[r²SCAN] vanadium cobalt nickel silicide (VCoNi₃Si₇) in Amm2, Si-site Sb (site 3 of 5), sublattice concentration 1/14: N(E) within ~0.4 eV of E_F = 0.405 states/eV per atom
[optB88-vdW] Mg-Sc compound Mg₇Sc in Fm3̄m, Sc-site Hf, sublattice concentration 1/8: N(E) within ~0.4 eV of E_F = 0.710 states/eV per atom